First-principles data

amorphous 1:1:2 indium-gallium-zinc oxide, O atom (bonded to 1 In, 1 Ga and 1 Zn; 3.65 Å from the defect) at an O vacancy with one H 3.4 Å away (charge -1; as H on metal; the missing O was bonded to 1 Ga and 3 Zn; the metals nearest to the vacant site are Zn at 1.5 Å, Ga at 1.6 Å, Zn at 2.8 Å, Zn at 3.3 Å and Zn at 3.4 Å)
functional: r²SCAN
remark: such values missed their lab check; a learned potential made the glass; metals trap two of the electrons, and in HSE06 such forms are almost never as stable as charge +1
NQCC C_Q for ¹⁷O: 3.11 MHz
asymmetry parameter of the nuclear quadrupole interaction: 0.80

bond scission (CH₃)₂NNH₂* → CH₃N(CH₂)NH₂* + H* on Mo(110) bearing 1.1 coadsorbed toluene per nm², simulation cell of 1.75 nm² in the surface plane
functional: rev-vdW-DF2
transition-state C–H bond length for the bond being broken: 1.42 angstrom
imaginary frequency of the transition state (magnitude, rigid slab): 1077 cm⁻¹
Bader charge on the adsorbate in the transition state (net): -0.34 e
ZPE(TS) − ZPE(reactant state): -0.16 eV

wurtzite GaN (space group P63mc), S on N's site next to interstitial H, in its lowest form at each charge
functional: HSE06
remark: not checked against measurements
Ω$_{rel}$ at q = 0: 16.2 Å^3
strain derivative of the formation energy in charge state 0 under tensile biaxial strain in the (001) plane: -281 meV/%
lowest slope of formation energy vs. tensile strain among defect orientations, uniaxial stress along [100], charge 0: -97 meV/%
strain sensitivity of the defect formation energy under [100] uniaxial tensile stress, signed maximum over orientations (q = 0): -92 meV/%

tetragonal hafnium silicate (space group I4$_{1}$/amd), Zn$_{\mathrm{Hf}}$ center, net magnetization 0 μB (q = 0), 1 μB (q = -1), metastable geometry for q = -1
functional: r²SCAN
remark: the spin is unsure; one charge is never the lowest (negative U); less sure for a partly filled level
mass-weighted structural difference ΔQ = (Σ m$_{i}$ ΔR_i²)^½ between charge states 0 and -1: 6.64 amu^½ Å
largest atom displacement on changing charge state, 0/-1: 0.93 angstrom